Rb2NiTe2 in C2/m, P substituting for Te, 1 in 14 by DFT-r2SCAN → total spin moment m$_s$ of the cell 1 μ_B, max. atomic spin moment m$_s$ 0.344 μ_B
Na$_3$Sb (sodium antimonide) in #63, point defect Sn$_\text{Sb}$, 1-in-8 doping, with -1.2% equibiaxial strain parallel to (11-20) by DFT-PBEsol → total spin moment m$_s$ of the cell 1 μ_B, max. atomic spin moment m$_s$ 0.237 μ_B
NbSeSBr2 in C2/m, P substituting for S, 1 in 6 by DFT-PBE → total spin moment m$_s$ of the cell 1 μ_B, max. atomic spin moment m$_s$ 0.472 μ_B
F6 Lu1 Y1 in #10, point defect V$_\text{F}^{×}$ (next to 3 F, 2 Lu and 1 Y), calculated in a cell of 32 atoms by DFT-PBEsol → total spin moment m$_s$ of the cell 1 μ_B, max. atomic spin moment m$_s$ 0.098 μ_B
Ge3 O8 Ti1 in #65, point defect N$_\text{O}$ (site 2 of 3), 1-in-16 replacement by DFT-PBE (remark: doubtful) → total spin moment m$_s$ of the cell 1 μ_B, max. atomic spin moment m$_s$ 0.579 μ_B
spinel zinc indate, point defect Zn$_\text{In}^{×}$, calculated in a cell of 28 atoms by DFT-PBEsol → total spin moment m$_s$ of the cell 1 μ_B, max. atomic spin moment m$_s$ 0.112 μ_B
Y2Sc2InN5 in C2/m, neutral Y vacancy, 30-atom cell by DFT-PBEsol (remark: doubtful) → total spin moment m$_s$ of the cell 0.057 μ_B, max. atomic spin moment m$_s$ 0.008 μ_B
SrCa2F6 in I4/mmm, In substituting for Ca, 10% In by DFT (LDA) → total spin moment m$_s$ of the cell 1 μ_B, max. atomic spin moment m$_s$ 0.502 μ_B
Hf2ZrS2Se4 in P3m1, As substituting for Se (site 3 of 4), 1 in 16 by LAK (remark: doubtful: the moment doesn't fit the electron count, so bands are partly filled on this k-mesh) → total spin moment m$_s$ of the cell 0.739 μ_B, max. atomic spin moment m$_s$ 0.141 μ_B
ordered MoS$_{1.5}$Se$_{0.5}$ in #164, point defect Sb$_\text{Se}$, 1-in-6 replacement by DFT (LDA) (remark: doubtful) → total spin moment m$_s$ of the cell 0.492 μ_B, max. atomic spin moment m$_s$ 0.103 μ_B
InGaPSb in P3m1, Sn substituting for Ga (next to 4 P), 25% Sn by DFT-r2SCAN (remark: doubtful) → total spin moment m$_s$ of the cell 0.116 μ_B, max. atomic spin moment m$_s$ 0.036 μ_B
Al5As4Sb in R3m, Si substituting for Al (site 1 of 5), 1 in 20 by DFT-PBEsol (remark: doubtful: the moment doesn't fit the electron count, so bands are partly filled on this k-mesh) → total spin moment m$_s$ of the cell 0.541 μ_B, max. atomic spin moment m$_s$ 0.054 μ_B